Simulation summary

Zr8O2N3 (space group C2/m); Meep, on r2SCAN; wire-grid extinction ratio at 365 nm: 25.0 dB; wire-grid transmittance at 365 nm: 65 %
Cs6Ni5F16 (space group No. 64); Meep, on r2SCAN with the gap of HSE06; wire-grid extinction ratio at 365 nm: 0.0 dB; wire-grid transmittance at 365 nm: 97 %
MgPd4 (space group No. 87); Meep, on r2SCAN; wire-grid extinction ratio at 365 nm: 24.4 dB; wire-grid transmittance at 365 nm: 66 %
V4O7F5 (space group P1), gap: G0W0, wavelength: 365, period: 100, width: 30, height: 150; Meep, on r2SCAN+U with the gap of VASP's G₀W₀@r2SCAN; wire-grid extinction ratio at 365 nm: 2.4 dB; wire-grid transmittance at 365 nm: 91 %
Er5Bi2 (space group Cmcm); Meep, on r2SCAN; wire-grid extinction ratio at 365 nm: 29.8 dB; wire-grid transmittance at 365 nm: 65 %
Mg14AgIn (space group No. 123); Meep, on r2SCAN; wire-grid extinction ratio at 365 nm: 20.8 dB; wire-grid transmittance at 365 nm: 82 %
Hf2GaSb3 (space group No. 115); Meep, on r2SCAN; wire-grid extinction ratio at 365 nm: 46.2 dB; wire-grid transmittance at 365 nm: 61 %
NaLa3Te4 (space group I4/mmm); Meep, on r2SCAN+rVV10; wire-grid extinction ratio at 365 nm: 13.5 dB; wire-grid transmittance at 365 nm: 76 %
Ta3NbC2 (space group P3m1); Meep, on r2SCAN; wire-grid extinction ratio at 365 nm: 32.1 dB; wire-grid transmittance at 365 nm: 65 %
CaCuIn5 (space group No. 123); Meep, on r2SCAN; wire-grid extinction ratio at 365 nm: 23.4 dB; wire-grid transmittance at 365 nm: 73 %
ThPt2 (space group I4/mmm); Meep, on r2SCAN; wire-grid extinction ratio at 365 nm: 37.7 dB; wire-grid transmittance at 365 nm: 66 %
B2 CdO; Meep, on r2SCAN; wire-grid extinction ratio at 365 nm: 9.7 dB; wire-grid transmittance at 365 nm: 76 %